First-principles data

monoclinic TiNb10 [C2/m, monoclinic]
functional: r²SCAN
lattice constant a: 13.58 Å
lattice constant b: 4.664 Å
lattice constant c: 7.203 Å
density: 8.225 g/cm³
mean distance to the nearest neighbour: 2.832 Å
β of the conventional cell: 120.1 °

orthorhombic PdPt3Cu2Al2 [Fmm2, orthorhombic]
functional: HSE06
formation energy: -0.83 eV per atom

monoclinic HfZr3Zn2In5 [Pm, monoclinic]
functional: r2SCAN+SOC
calculated band gap: 0.00 eV

orthorhombic Cu3BiS4 [Pmn21, orthorhombic], Mo_Bi, 1 in 4
functional: PET-MAD-S 1.6 (machine-learned potential)
substitution energy: -1.43 eV

monoclinic La2Zn3Ag5 [C2, monoclinic]
functional: PET-OMat-S (machine-learned potential)
volume: 22.0 Å³ per atom

TiTa2Nb2C4 [Cm]
functional: r²SCAN
formation energy: -0.80 eV per atom

SrYO [P-1], neutral Sr vacancy (12-fold site), 36-atom cell, from the pure elements
functional: SevenNet-0 (machine-learned potential)
formation energy: 0.37 eV

Mg2MnI6, Va_I⁰ in a sheet, 36-atom cell
functional: vdW-DF-C09
calculated widest gap near the Fermi level: 1.735 eV
calculated gap between filled and empty levels: 0.000 eV

tetragonal YHfGe [P4/nmm, tetragonal], Va_Hf⁰, 24-atom cell, from the pure elements
functional: PBEsol
formation energy: 1.97 eV

trigonal NaTl2CrCl6 [P-3m1, trigonal]
functional: r²SCAN
mean electron effective mass: 1.71 electron masses

NbCo4Cu [F-43m]
functional: HSE06
density of states within about 0.4 eV of the Fermi level: 0.551 states/eV per atom
spin polarisation near the Fermi level: -40.77 %
largest spin moment on one atom: 2.013 μB

pyrite-type PdN2, S_N, 1 in 32
functional: r²SCAN
remark: doubtful
substitution energy: -0.27 eV